DFT results

HSE06+D3(BJ) gives V_O with NH added near the interface between amorphous HfO<sub>2</sub> and monolayer WS<sub>2</sub> (in the amorphous HfO<sub>2</sub>, 1.1 Å away from interface 1) (remark: one site in one model; shallow levels aren't counted; the passivant doesn't stay bonded at the defect) a most stable charge state for E<sub>F</sub> at the valence band maximum of monolayer WS<sub>2</sub> of 2 e and a ground-state defect charge q with ε<sub>F</sub> at the monolayer WS<sub>2</sub> conduction-band minimum of 0.00 e.